compound  symmetry  case  method  remark  result
cesium hexafluoroniobate(V) (CsNbF₆)  R3̄m  -  DD-r2SCANH  -  theoretical direct band gap 11.29 eV
Ga₂InPSb₂  P3m1  at 2 GPa  rMS-RPBEl  -  cell volume per atom 27.3 Å3/atom
ordered InP₀.₇₅Sb₀.₂₅  Pmm2  -  DFT-HSE06  without LO-TO splitting  highest phonon wavenumber at q = 0 (without LO–TO splitting) 327 cm-1
Pd₃Si  Pm3̄m  -  DFT (LDA)  -  cell volume per atom 13.6 Å3/atom
Zn₂PtLa  R3m  -  DFT-r2SCAN  -  ab-plane ρ × λ 10.85 10⁻¹⁶ Ω m²; bulk resistivity × MFP, c direction 26.57 10⁻¹⁶ Ω m²
Cu₂YP₂  P3̄m1  -  LDA+SOC  -  electronic DOS in a window of about ±0.2 eV centered on the Fermi energy 0.469 states/eV per atom
Cd₆STe₅  C2/m  -  DFT-PBEsol  -  cell volume per atom 25.7 Å3/atom
PtPdNi2Si2  P4mm  -0.8% uniaxial strain along [001]  DFT-HSE06  -  cell volume per atom 12.4 Å3/atom
iron tetranitride (FeN₄)  P1̄  -1% biaxial strain in the (001) plane  DFT-r2SCAN  -  magnetization M 0.00 μB/atom
ordered Hf₀.₅Ti₀.₅Ru  P4/mmm  on the lattice of HfRu2In  mBEEF  -  electronic DOS in a window of about ±0.2 eV centered on the Fermi energy 0.220 states/eV per atom; average Fermi velocity 6.627 10⁵ m/s
YLiTe₂  P3̄m1  -  SG4  -  K_0 35 GPa
TaLaBa₂O₆  R3̄  -  DFT-r2SCAN  -  cell volume per atom 16.2 Å3/atom